{"formula": "CV2", "sg": "P-3m1", "case": "+3% uniaxial strain along [0001]", "xc": "GFN1-xTB (tight binding)", "remark": "without LO-TO splitting", "highest phonon wavenumber at q = 0 (without LO–TO splitting) [cm^-1]": 418}
{"formula": "Al2 Ga1 N2 P1", "sg": "#4", "xc": "PET-OMAD-S (machine-learned potential)", "remark": "without LO-TO splitting", "highest phonon wavenumber at q = 0 (without LO–TO splitting) [cm^-1]": 663}